Simulation summary

| Formula | System | Theory | Remark | Result |
|---|---|---|---|---|
| zinc-blende ZnS(110), with one H2S for each top Zn, a third of them split into SH and H | surface S atom (bonded to H, and to 2 O of the adsorbate; 0.9 Å above the adsorbate-free surface's top heavy atom) beside reacted O3 (split into HO2 (with H from the slab, on S) and HOS (with SH from the slab, on Zn)), coverage 0.82 per nm² | r2SCAN on r2SCAN+rVV10 geometries | the surface is metastable, as it has a lower form; other products may be lower; less sure, as electrons probably drifted into a level that the hole pulls down | QTAIM charge of S in the presence of the core hole, including the hole's charge 1.28 e |
| gaseous thiophene | S atom (bonded to 2 C), gas phase, single molecule | CCSD(T) with a fixed core hole on r2SCAN+rVV10 geometries | - | S 2p3/2 binding energy shift relative to S bonded to 2 H in gas-phase H$_2$S -0.33 eV |